Computed values

compound  case  theory  remark  energy of the transition state relative to the gas-phase reactant [eV]
reaction HCOOH* → HCO* + OH* on Ru(0001) precovered with 1.3 cod per nm²  1.59 nm² cell, cod: 1,5-cyclooctadiene  rev-vdW-DF2  this method missed its lab check on clean surfaces' barriers; any barrier to entering the layer is left out  -0.57
reaction Ni(EtCp)2* → Ni(EtCp)* + (EtCp)* on Al/Ni-terminated NiAl(110) precovered with 4.9 C2H5 per nm²  simulation cell of 1.64 nm² in the surface plane  RPBE//rev-vdW-DF2  only an estimate, as no saddle converged  3.35
the reaction HCOOH* → HCOO* + H* on Mo(110) precovered with 1.7 C6H6 per nm²  1.75 nm² cell  rev-vdW-DF2  this method missed its lab check on clean surfaces' barriers; any barrier to entering the layer is left out  -1.17
reaction Rh(acac)(cod)* → Rh(cyclo[CH2CH2CHCHCH2CHCHCH])(acac)* + H* on Rh(211) precovered with 11.2 H per nm²  1.78 nm² cell, acac: acetylacetonate, cod: 1,5-cyclooctadiene  rev-vdW-DF2  this method missed its lab check on clean surfaces' barriers; any barrier to entering the layer is left out  -1.23
reaction Ir(C2H4)2(Cp)* → Ir(C2H4)(Cp)* + C2H4* on Ir(211)  -  RPBE//rev-vdW-DF2  it probably has a faster way to split; only an estimate, as no saddle converged; further bonds break past the saddle  -2.04
SiHCl$_{3}$(ads) → SiCl$_{3}$(ads) + H(ads) over EtCp-precovered (1.9 per nm²) Co/Si-terminated CoSi(100)  simulation cell of 1.56 nm² in the surface plane  optB88-vdW//rev-vdW-DF2  the same calculation in rev-vdW-DF2 missed its lab check on clean surfaces' barriers; any barrier to entering the layer is left out  -0.20